formula  space group  system  theory  remark  work function [eV]
monoclinic Sc₃Te₄(001) surface  C2/m, #12  18.8 Å film  vdW-DF2  -  4.6
monoclinic Si₂CGe(010) surface  C2/m, #12  5.3 Å film  r2SCAN meta-GGA  -  4.6
BaCu₂Al  -  (112̄0) surface slab, about 13 Å thick (on the ordered crystal's own axes)  HSE06 hybrid DFT  -  3.1
MgTaRh2  P4/mmm  (110) surface, 10.7 Å film  r2SCAN meta-GGA  -  4.5
LuNiAl2  Cmcm  (001) surface, 16.9 Å film  r2SCAN+rVV10  -  4.1
rhombohedral YFeGe₂(112̄0) surface  R3̄m, #166  6.0 Å film  HSE06 hybrid DFT  not the ground state; doubtful  4.0
tetragonal MoRh₂Al(110) surface  P4/mmm, #123  4.0 Å film  v2-sregTM  -  4.7
cubic Zr₂TiAl(110) surface  Fm3̄m, #225  9.5 Å film  DFT (PBEsol)  -  3.7
orthorhombic Y₂CuSe(100) surface  Cmcm, #63  7.7 Å film  r2SCAN meta-GGA  -  2.8
trigonal Y₂ZrN₃(101̄0) surface  P3̄m1, #164  8.7 Å film  r2SCAN meta-GGA  -  3.4
cubic Co₅Se₈(001) surface  F4̄3m, #216  9.7 Å film  r2SCAN-L  -  5.0
Ta5Pd  Cmmm  (100) surface, 9.2 Å film  WC  -  4.6